SiH3SiH2* → SiH3* + SiH2* on Ru/Si-terminated RuSi(110) with the CsCl structure by RPBE//rev-vdW-DF2 (remark: not checked against measurements; a bond is so stretched that an adsorbate may be little more than its pieces) => ΔEr (each adsorbed species calculated separately) 0.21 eV
BN (F-43m, no. 216), intrinsic stacking fault (ISF) on (111), p-type, carrier concentration 10×10²⁰ cm⁻³ by LDA on r²SCAN geometries (remark: not checked against measurements) => fault energy per unit area 186 mJ/m²
HfF4(100) with a single HfF4 unit added, ligand transfer F* + HCl → Cl* + HF, which hands Cl to the added Hf atom (originally bonded to 6 F), 1.52 nm² supercell by transition-state theory on RPBE//r²SCAN+rVV10 (remark: r2SCAN+rVV10 missed its lab check on barriers; the products lie above the transition state) => log10 of the gas-surface reaction rate per open site in s⁻¹ at 1 Torr and 150 °C, gas phase as the initial state -1.8, log10 of the gas-surface reaction rate per open site in s⁻¹ at 1 Torr and 250 °C, gas phase as the initial state -1.1, log10 of the gas-surface reaction rate per open site in s⁻¹ at 1 Torr and 350 °C, gas phase as the initial state -0.6
gaseous InF2, name: indium difluoride by binary-encounter-Bethe (BEB) theory on Hartree-Fock orbitals with an ωB97M-V threshold (remark: not checked against measurements) => electron-impact ionisation rate coefficient for Maxwellian electrons at kT = 2 eV 6.4e-17 m³/s, electron-impact ionisation rate coefficient for Maxwellian electrons at kT = 3 eV 5.7e-16 m³/s, electron-impact ionisation rate coefficient for Maxwellian electrons at kT = 5 eV 4.2e-15 m³/s, electron-impact ionisation rate coefficient for Maxwellian electrons at kT = 10 eV 2.7e-14 m³/s
YF3(010), reaction Y* + 3 F* + 3 H2(g) → Y vacancy + YH3(g) + 3 HF(g) at a top Y atom (originally bonded to 8 F), 1.66 nm² cell by r²SCAN+rVV10 (remark: this method missed its lab check on which materials etch) => overall ΔE per removed atom 14.03 eV
Pca2_1 ZrO2 (001) slab in vacuum (6 cation layers), c as polar axis, positive polar surface decorated with F⁻ and negative one with H⁺, areal density 1 per 27 Å² each by HSE06 on r²SCAN+rVV10 geometries (remark: not checked against measurements; rough, as the bare film leaves this phase) => ΔE_rxn per pair of charges added to the faces (clean-slab reference, HF consumed, exothermic if negative) -1.270 eV
the aqueous oxidation of the Si-Si bond of Si(OH)-Si across the dimer of a nine-atom cage cut from Si(100) and capped with H (a cluster model of silicon) by HO2⁻, 3 further explicit waters, etchant at 1 mol/L, multistep oxidation by ωB97M-V/SMD//B3LYP-D4 (remark: this method missed its lab check) => electronic energy of the pre-reaction complex with respect to the separated reactants -77.6 kJ mol⁻¹, electronic energy of the first transition state (Si-O bond formation) relative to the separated reactants -53.3 kJ mol⁻¹, electronic energy of the intermediate (IM, adduct) relative to the separated-reactant asymptote -73.0 kJ mol⁻¹, electronic energy of the second transition state relative to the separated reactants (Si-O forms, Si-Si breaks, O-O breaks and H transfer) -52.6 kJ/mol, relative electronic energy of the product complex (separated reactants set to zero) -579.1 kJ mol⁻¹
the reaction RhO(cod)* → Rh(cod)* + O* on Rh(211), cod: 1,5-cyclooctadiene by optB88-vdW//rev-vdW-DF2 (remark: this method puts whole depositions too far uphill) => ΔEr (each adsorbed species calculated separately) -0.38 eV
SiO2(101) surface (α-cristobalite) bearing 4.9 OH/nm² as single silanols, reaction O-Ta(NMe2)4* + H → O-Ta(NMe2)3* + HNMe2 (ligand's removal by a hydrogen atom; following O-H* + Ta(NMe2)5 → O-Ta(NMe2)4* + HNMe2; the grafted Ta is bonded to one O of the surface), 1.63 nm² supercell by rev-vdW-DF2//r²SCAN+rVV10 (remark: not checked against measurements; an electron probably moves on adsorption; the surface has already gained unpaired spins) => activation barrier relative to the adsorbed state 0.31 eV
NbAs (I41md), free-standing 1.02 nm diameter [100] nanowire, 16 atoms per repeat, as Nb8As8 by r2SCAN meta-GGA (remark: partly reconstructed from the ideal cut; magnetic here, unlike the bulk, perhaps spuriously) => average bond length change upon relaxation from the ideal cut -0.4 %, max. NW cross-sectional width (nucleus to nucleus) 9.8 Å
clean Ru(0001), ordered monolayer of the carboxylic acid C9H18O2 (R-COOH → RCOO* + ½ H2, R = octyl), 4.54 molecules/nm², 2 per cell by rev-vdW-DF2 (remark: this kind of calculation missed its lab check; such changes were mostly too negative) => work function shift relative to the uncoated surface -1.52 eV
interstitial H in amorphous In-Ga-Zn oxide (In:Ga:Zn = 4:1:1), charge +1, as a hydroxyl whose O is bonded to Zn at 2.12 Å, In at 2.18 Å, In at 2.34 Å, with the next O 1.89 Å from H by r2SCAN meta-GGA (remark: a learned potential made the glass; this method's wavenumbers just missed their lab check) => harmonic O-H stretching frequency 3334 cm^-1, interatomic distance of the O–H bond 0.987 Å, Bader charge of H 0.60 e
single Mo adatom on monolayer MoS2 under 3% of biaxial tension by r²SCAN+rVV10 => shortest distance to an Mo atom at the most stable adsorption site 2.17 Å, had at the global-minimum site (zero at the clean surface's outermost atom) -0.42 Å, QTAIM (Bader) charge at the minimum-energy site 1.03 e, adatom local spin magnetic moment, magnitude, by Hirshfeld analysis at the energetically most favorable site 0.00 Bohr magnetons
layered hexagonal (held flat) AlN with Ca on 25% of the cation sites and Ta on 12.5% of the cation sites, stress-free, one quasi-random Al30Ca12Ta6N48 cell by r²SCAN+rVV10 => unit-cell volume per cation site 23.54 Å^3, axial ratio c/a 1.225
MgO, nitrogen-for-oxygen substitution (NO), charge +1, spin 1, about D3d symmetry, nucleus: O with 6 Mg at 2.08 to 2.11 Å, 2.98 Å from the atom with the most spin, mean of 6 alike by r²SCAN on HSE06 geometries => nuclear quadrupole coupling constant of ¹⁷O 0.23 MHz, integrated spin magnetization in the atom's Voronoi volume 0.014 electrons
wurtzite BeO (P63mc, no. 186), phosphorus-for-beryllium substitution (PBe), q = +3, w/o free-carrier scattering, directional avg. by PBEsol (partly with r²SCAN force constants) + T-matrix and Boltzmann transport (remark: the same calculation in r2SCAN missed its lab check on dopants that give free carriers; the defect's scattering is probably a little low; from a small supercell, whose images affect the defect strongly; the force constants are rough) => phonon thermal conductivity at 300 K and a defect density of 1 × 10¹⁷ cm⁻³ 370 W/(m K), κL at 300 K with 1 × 10¹⁸ defects/cm³ 363 W/(m K), lattice thermal conductivity at 300 K for a defect concentration of 1 × 10¹⁹ cm⁻³ 305 W/(m K), lattice thermal conductivity at 300 K for a defect concentration of 1 × 10²⁰ cm⁻³ 151 W/(m K), lattice thermal conductivity (LTC) with 1 × 10^21 defects/cm^3 at T = 300 K 56.6 W/(m K)
Ru at the Σ19 (116)[1-10] symmetric tilt grain boundary in bcc Mo, substituting on the most open Mo site, one solute atom per 0.61 nm² by r2SCAN meta-GGA (remark: this method missed its lab check) => segregation energy relative to a substitutional site in bulk Mo (negative = favorable segregation) -0.43 eV
cleavage of the Ta–O bond by aqueous OH⁻ in the TaO(OH)2-OTaO(OH)2 cluster model of Ta2O5, 3 extra explicit H2O, [etchant] = 1 M, hydrolysis pathway by B3LYP-D4/C-PCM (remark: this method missed its lab check; the metal has fewer neighbors than in many solids, so may react far more easily than its film; the metal may hold too few waters; ωB97M-V's barriers on metals are below measured ones; forms with a further bridge, which can be much lower, were left out) => free-energy increase ΔG at 25 °C between the two states identified by ωB97M-V as setting the barrier 56.6 kJ mol⁻¹
cubic Y2O3, nitrogen-for-oxygen substitution (NO), charge +2, spin 1/2, about C1 symmetry, nucleus: Y with 5 O at 2.20 to 2.27 Å and 1 N at 2.30 Å, 2.3 Å from the atom with the most spin by HSE06 hybrid DFT (remark: the isotropic part lacks core polarization) => ⁸⁹Y principal hyperfine coupling constant (smallest in magnitude) 4.72 MHz, yttrium-89 principal hyperfine coupling of intermediate magnitude 4.86 MHz, largest-magnitude principal value of the ⁸⁹Y hyperfine tensor 5.65 MHz
interstitial F at the coincidence interface of B20 CoSi(001) with N-terminated TiN(111), one solute atom per 1.15 nm², matched at 6:15 surface cells, rotated by 0°, TiN strained by 1.5% and -2.4% by RPBE (remark: the same calculation in r2SCAN missed its lab check; an idealized interface, with no sites tried inside the TiN; the host has moments that may be an artifact; the interface was relaxed in a higher electronic state) => ΔW_sep per solute atom (Rice-Wang), solute on the TiN fracture surface, negative for embrittlement -3.52 eV
clean Ir(111), C atom (bonded to 3 H and Al, and to Ir of the surface) of intact adsorbed AlMeCl2, adsorption density 0.98 nm⁻² by r²SCAN ΔSCF on r²SCAN+rVV10 geometries (remark: not checked against measurements) => core-level C 1s binding-energy shift (relative to C bonded to 3 H and Al in gaseous AlMeCl2, after adding the adsorbate-free surface's work function) -1.25 eV, initial-state part of the C 1s shift (relative to C bonded to 3 H and Al in gaseous AlMeCl2, after adding the adsorbate-free surface's work function) 1.72 eV, final-state (screening) part of the C 1s shift (relative to C bonded to 3 H and Al in gaseous AlMeCl2, after adding the adsorbate-free surface's work function) -2.97 eV
H at an interstitial site in amorphous In-Zn oxide (In:Zn = 1:3 at. ratio), charge state +1, hydroxyl group, O–Zn bonds 2.16 and 2.26 Å, O–In bond 2.25 Å, nearest H···O contact 2.1 Å by r2SCAN meta-GGA (remark: a learned potential made the glass; this method's wavenumbers just missed their lab check) => harmonic O-H stretching frequency 3582 cm^-1, interatomic distance of the O–H bond 0.974 Å, Bader charge of H 0.57 e
gas-phase reaction ZrCl3I → ZrCl3 + I by PBE0-D3(BJ) => reactant Zr-I distance to the leaving group 2.686 Å, Wiberg-Mayer bond order to the leaving group (total) 1.15, relaxed force constant of the bond that breaks 173 N/m, net Bader charge on the leaving group in the reactant -0.50 e, unrelaxed electronic dissociation energy 383 kJ mol⁻¹
clean Si(001)-2×1 with rebonded SB steps, reaction AsH2C(CH3)3(g) → AsHC(CH3)3* + H* (dissociative adsorption) at two neighbouring rebonded atoms at a step's foot (bare Si and bare Si), 4.73 nm² cell by rev-vdW-DF2//r²SCAN+rVV10 (remark: not checked against measurements; a structure isn't fully relaxed; its electronic state is in doubt; the steps were kept buckled, though a level form with spins is lower in some methods) => product energy referenced to the separated reactants -2.48 eV